SnSe (space group P21/m) (-3% uniaxial strain along [100], other dimensions held) was studied in rVV10 (remark: doubtful: the gap is so narrow that the bands may be inverted), where its average electron effective mass equals 0.20 m_0.